First-principles data

When a surface N atom (bonded to 2 H and Si, and to Hf of the adsorbate; 0.1 Å above the adsorbate-free surface's top heavy atom) beside the adsorbed product of the step N-Hf(NEtMe)3* + NH3 → N-Hf(NH2)(NEtMe)2* + HNEtMe (earlier: Hf(NEtMe)4 binds at N-H and loses NEtMe as HNEtMe) on β-Si₃N₄ (0001) with surface densities of 6.0 nm⁻² for NH₂ and 6.0 nm⁻² for NH (adsorbate coverage of 0.67 per nm²) is calculated with HSE06 ΔSCF on r2SCAN+rVV10 geometries (remark: its lab check passed, but had no case like this; the product may have lower forms), the N 1s XPS binding energy referred to the vacuum level of the surface before adsorption and calibrated to a single measured peak is 402.66 eV and the N 1s core-level shift with respect to the substrate line is 2.22 eV. We ran PBEsol ΔSCF on r2SCAN+rVV10 geometries on an N atom (in C8H18MoN2; bonded to C and Mo; one of 2 alike) of the adsorbed product of the step O-H* + O-Mo(NtBu)2(NMe2)* → (O)2Mo(NtBu)2* + HNMe2 (earlier: Mo(NtBu)2(NMe2)2 binds at O-H and loses NMe2 as HNMe2) on non-crystalline SiO₂ carrying 4.1 OH per nm² of surface (adsorbate coverage of 0.69 per nm²) (remark: its lab check passed, but had no case like this; one small patch, and a learned potential made the glass; the surface is metastable, as it has a lower form; the product may have lower forms) and found that its N 1s XPS binding energy referred to the vacuum level of the surface before adsorption and calibrated to a single measured peak is 403.31 eV. When an N atom (bonded to N) of intact adsorbed N2O on bare, unpassivated (1̄11) surface of the monoclinic polymorph of HfO₂ (adsorbate coverage of 0.76 per nm²) is calculated with HSE06 ΔSCF on r2SCAN+rVV10 geometries (remark: its lab check passed, but had no case like this; less sure, as electrons probably drifted into a level that the hole pulls down), the N 1s XPS binding energy referred to the vacuum level of the surface before adsorption and calibrated to a single measured peak is 407.91 eV. We ran r2SCAN ΔSCF on r2SCAN+rVV10 geometries on an N atom (bonded to 2 C and Zr; one of 2 alike) of intact adsorbed Zr(NMe2)4 on Ir(111) with a quarter monolayer of O adsorbed at fcc hollows in a (2×2) pattern (adsorbate coverage of 0.98 per nm²) (remark: its lab check passed, but had no case like this) and found that its EB(N 1s) (EF = 0, calibrated to one experimental line) is 397.33 eV. We ran PBEsol ΔSCF on r2SCAN+rVV10 geometries on an N atom (bonded to 3 C, and to Ru of the surface) of intact adsorbed NMe3 on Ru(0001) (clean surface) (adsorbate coverage of 0.99 per nm²) (remark: its lab check passed, but had no case like this) and found that its EB(N 1s) (EF = 0, calibrated to one experimental line) is 400.21 eV.